DFT results

Formula  System  Theory  Remark  Result
an O vacancy with added NH near the interface of amorphous HfO2 on amorphous In2O3  0.0 Å into the amorphous HfO2 from interface 1  HSE  one site in one model; the glass itself may hold the carrier; the passivant doesn't stay bonded at the defect; the defect moves or rebonds away from this site; its depth differs with its charge; this method missed its lab check  transition level above valence band of amorphous In2O3 (+5/0) 1.70 eV
freestanding Hf0.5Zr0.5O2 membrane with (100) faces and 6 cation layers, derived from the polar oIII polymorph (Pca2_1)  polar axis c, Hf and Zr in alternate planes, 1×2 cell, bare, doped with 1 La for Hf and 1 F for O per 51 Å² cell, dopants in the second cation layer at the face with the lower vacuum level before doping  r2SCAN+rVV10  not checked against measurements  mean change on doping in the bond vectors of cation layer 1 (counted from the face with the higher vacuum level before doping) 0.01 Å; mean change on doping in the bond vectors of cation layer 2 (counted from the face with the higher vacuum level before doping) 0.01 Å; mean change on doping in the bond vectors of cation layer 3 (counted from the face with the higher vacuum level before doping) 0.03 Å; mean change on doping in the bond vectors of cation layer 4 (counted from the face with the higher vacuum level before doping) 0.10 Å; mean change on doping in the bond vectors of cation layer 5 (counted from the face with the higher vacuum level before doping) 0.32 Å; mean change on doping in the bond vectors of cation layer 6 (counted from the face with the higher vacuum level before doping) 0.57 Å